| compound | space group | system | method | result |
|---|---|---|---|---|
| Zr2Pd3Au4 | C2/m, monoclinic | - | r²SCAN | bulk modulus 169 GPa |
| Y4MgIr | F-43m | 193Ir Mössbauer spectrum | r²SCAN | isomer shift against Ir metal (Ir) 2.64 mm/s |
| MgFeCoP2 | I-4m2, tetragonal | - | r²SCAN | energy of formation -0.52 eV/atom |
| Y2Ir2Sn | C2/c, monoclinic | - | r²SCAN | field gradient Vzz (Y) -5.82 ×10²¹ V/m²; field gradient's asymmetry (Y) 0.96; field gradient Vzz (Sn) -7.84 ×10²¹ V/m²; field gradient's asymmetry (Sn) 0.81 |